bare Pt(111), ordered monolayer of the amine C4H11N (R-NH2 → RNH2*, R = butyl), 4.28 molecules per nm², 2 per cell by BEEF-vdW on rev-vdW-DF2 geometries (remark: this kind of calculation missed its lab check; such changes were mostly too negative) -> change in work function on coating -3.33 eV
pristine (110) face of RuAl, ordered monolayer of the alcohol C8H18O (R-OH → RO* + ½ H2, R = octyl), 3.99 molecules/nm², 1 per cell by BEEF-vdW on rev-vdW-DF2 geometries (remark: this kind of calculation missed its lab check; r2SCAN+rVV10's magnetism here may be an artefact; such changes were mostly too negative) -> change in work function on coating -1.86 eV
hydroxylated wurtzite ZnO(0001), with 5.6 bridging OH per nm², ordered monolayer of the aminosilane C10H17NSi (O-H* + R-SiMe2(NMe2) → O-SiMe2R* + HNMe2, R = phenyl), 2.77 molecules/nm², 2 per cell by rev-vdW-DF2 (remark: this kind of calculation missed its lab check; the polar slab has an unscreened field; such changes were mostly too negative; includes a rearrangement of the surface) -> change in work function on coating (the step in the vacuum level, with no band bending) 1.18 eV
unpassivated (110) face of rutile-structured SnO2, ordered monolayer of the thiol C12H23F3S (R-SH → RS* + H*, R = 12,12,12-trifluorododecyl, H* on a surface anion), 3.11 molecules/nm², 2 per cell by optB88-vdW on rev-vdW-DF2 geometries (remark: this kind of calculation missed its lab check; sensitive to the slab's thickness; such changes were mostly too negative) -> change in work function on coating (the step in the vacuum level, with no band bending) -0.33 eV
clean Al(111), ordered monolayer of the thiol C6H6S (R-SH → RS* + ½ H2, R = phenyl), 3.63 molecules/nm², 1 per cell by BEEF-vdW on rev-vdW-DF2 geometries (remark: this kind of calculation missed its lab check; such changes were mostly too negative; a thicker slab binds a little more weakly) -> change in work function on coating -0.50 eV
pristine (10-10) face of GaN, ordered monolayer of the thiol C11H25NS (R-SH → RS* + H*, R = 11-aminoundecyl, H* on a surface anion), 3.04 molecules/nm², 1 per cell by rev-vdW-DF2 (remark: this kind of calculation missed its lab check; such changes were mostly too negative) -> change in work function on coating (the step in the vacuum level, with no band bending) -0.99 eV
pristine α-Al2O3(1-102), ordered monolayer of the sulfonic acid C10H5F17O3S (R-SO3H → RSO3* + H*, R = 1H,1H,2H,2H-perfluorodecyl, H* on a surface anion), 2.74 molecules/nm², 2 per cell by BEEF-vdW on rev-vdW-DF2 geometries (remark: this kind of calculation missed its lab check; such changes were mostly too negative) -> change in work function on coating (the step in the vacuum level, with no band bending) 0.28 eV
bare rutile GeO2(110), ordered monolayer of the sulfonic acid C18H38O3S (R-SO3H → RSO3* + H*, R = octadecyl, H* on a surface anion), 3.74 molecules per nm², 2 per cell by r²SCAN+rVV10 on rev-vdW-DF2 geometries (remark: this kind of calculation missed its lab check; sensitive to the slab's thickness; such changes were mostly too negative) -> change in work function on coating (the step in the vacuum level, with no band bending) -1.26 eV
pristine (100) face of MgO, ordered monolayer of the alcohol C18H38O (R-OH → RO* + H*, R = octadecyl, H* on a surface anion), 3.79 molecules/nm², 1 per cell by rev-vdW-DF2 (remark: this kind of calculation missed its lab check; such changes were mostly too negative; protons moved, so the layer isn't quite the equation's product) -> change in work function on coating (the step in the vacuum level, with no band bending) -0.48 eV
bare TiN(100), ordered monolayer of the amine C10H6F17N (R-NH2 → RNH2*, R = 1H,1H,2H,2H-perfluorodecyl), 2.8 molecules per nm², 1 per cell by r²SCAN+rVV10 on rev-vdW-DF2 geometries (remark: this kind of calculation missed its lab check; such changes were mostly too negative) -> change in work function on coating -0.47 eV
bare Ir(111), ordered monolayer of the alcohol C8H18O (R-OH → RO* + ½ H2, R = octyl), 4.49 molecules per nm², 2 per cell by rev-vdW-DF2 (remark: this kind of calculation missed its lab check; such changes were mostly too negative) -> change in work function on coating -1.07 eV
unpassivated (110) face of rutile-structured TiO2, ordered monolayer of the carboxylic acid C7H6O2 (R-COOH → RCOO* + H*, R = phenyl, H* on a surface anion), 2.61 molecules/nm², 1 per cell by r²SCAN+rVV10 on rev-vdW-DF2 geometries (remark: this kind of calculation missed its lab check; sensitive to the slab's thickness; such changes were mostly too negative) -> change in work function on coating (the step in the vacuum level, with no band bending) -1.86 eV